First-principles data

* C4MnNSe5 (C2/c): r2SCAN+D3(BJ) formation energy 0.89 eV per atom
* CoF<sub>6</sub>Ga (R-3): r²SCAN formation energy -2.48 eV per atom
* Al<sub>4</sub>Cu<sub>3</sub>La<sub>2</sub>Mg (P-4m2), -2.4% biaxial strain in the (100) plane: PET-OMat-S (machine-learned potential) volume 19.5 Å³ per atom
* CrMn<sub>3</sub>V<sub>4</sub> (P4/mmm): r²SCAN lattice constant a 2.864 Å, lattice constant c 11.48 Å, density 7.415 g/cm³, mean distance to the nearest neighbour 2.479 Å
* AuMn<sub>3</sub>Nb<sub>2</sub> (P6<sub>3</sub>/mmc): HISS (remark: doubtful: it relaxed to a cell whose proportions differ from the given one's by over 8%) density of states within about 0.4 eV of the Fermi level 0.581 states/eV per atom
* Mg<sub>2</sub>Pb<sub>3</sub>S<sub>5</sub> (C2/m): HSE density 5.935 g/cm³, mean distance to the nearest neighbour 2.669 Å, lattice constant a 12.40 Å, lattice constant b 5.804 Å, lattice constant c 8.929 Å, β of the conventional cell 133.7 °
* PuRh<sub>2</sub>Si<sub>2</sub> (I4/mmm): GGA-PBEsol (remark: not the ground state) lattice constant a 3.990 Å, lattice constant c 10.06 Å, density 10.49 g/cm³, mean distance to the nearest neighbour 2.519 Å, shortest distance from Si to its first shell of neighbours 2.381 Å, longest distance from Si to its first shell of neighbours 2.434 Å
* HfK<sub>2</sub>O<sub>6</sub>Ta (P4/mmm), P4/mmm order with 33% unlike pairs: r²SCAN density 6.587 g/cm³, mean distance to the nearest neighbour 2.179 Å
* C<sub>2</sub>Cl<sub>6</sub>Se (P2<sub>1</sub>/m), at 3 GPa: GW (G0W0@r2SCAN) theoretical smallest direct gap 3.279 eV
* CrRu<sub>3</sub> (Pm-3m), +0.8% uniaxial strain along [001]: r²SCAN density of states within about 0.2 eV of the Fermi level 1.014 states/eV per atom, mean Fermi velocity 4.630 10⁵ m/s, energy relative to the unstrained cell 0.778 meV/atom, uniaxial stress, positive in tension 2.361 GPa
* Ge<sub>2</sub>HgMgP<sub>4</sub> (I-4), -1.2% uniaxial strain along [001]: LAK median energy of the optical transitions 4.481 eV
* AgBiSe<sub>4</sub>Si (I-4): WC formation energy -0.25 eV per atom